{"formula": "hydroxylated low-cristobalite SiO2(101) with 4.9 non-geminal silanols per nm²", "case": "etch step (*O)2ZrF2 + HF(g) → (*O)ZrF3···*OH (HF adding across the Zr-O back bond; once the site has reacted with 1 HF; Zr in place of the reacting Si atom; the site also has a dative bond to *OH), 1.63 nm² supercell", "xc": "transition-state theory on HSE06-D3(BJ)//r2SCAN+rVV10", "remark": "r2SCAN+rVV10 missed its lab check on barriers", "log10 of the rate in s⁻¹ at which a free site reacts over the barrier with the gas at 1 Torr, 600 °C": 4.6, "base-10 logarithm of the forward rate constant in s⁻¹ at 25 °C, with the adsorbed state as the initial state": 10.5, "base-10 logarithm of the forward rate constant in s⁻¹ at 250 °C, with the adsorbed state as the initial state": 11.6, "base-10 logarithm of the forward rate constant in s⁻¹ at 600 °C, with the adsorbed state as the initial state": 12.3}
{"formula": "otherwise H-covered Si(110)", "case": "reaction SiH2Cl2(g) → SiHCl2* + H* (dissociative adsorption) at two bonded surface atoms (bare Si and bare Si), 1.25 nm² cell", "xc": "transition-state theory on HSE06-D3(BJ)//r2SCAN+rVV10", "remark": "r2SCAN+rVV10 missed its lab check on barriers", "decadic logarithm of the rate per available site in 1/s, from the gas phase over the barrier, at 1 Torr and 400 °C": 2.4, "decadic logarithm of the rate per available site in 1/s, from the gas phase over the barrier, at 1 Torr and 600 °C": 2.1, "decadic logarithm of the rate per available site in 1/s, from the gas phase over the barrier, at 1 Torr and 800 °C": 2.0, "decadic logarithm of the rate per available site in 1/s, from the gas phase over the barrier, at 1 Torr and 1000 °C": 1.9, "base-10 logarithm of the rate constant (s⁻¹) at 400 °C, with the adsorbed state as the initial state": 9.4, "base-10 logarithm of the rate constant (s⁻¹) at 600 °C, with the adsorbed state as the initial state": 9.9}